Simulation summary

When MgCd<sub>2</sub>ZnSe<sub>4</sub> (space group Pm, No. 6) (P = 2 GPa) is calculated with LDA, the volume is 24.8 Å³ per atom.
When BeCdHgTe<sub>3</sub> (space group P3m1, No. 156) is calculated with r2SCAN, the volume is 31.0 Å³ per atom.
When BaPdZnAl (space group R3m, No. 160) is calculated with LDA, the volume is 23.2 Å³ per atom.
When Sc<sub>2</sub>NbB<sub>6</sub> (space group P6/mmm, No. 191) is calculated with r2SCAN, the volume is 9.6 Å³ per atom.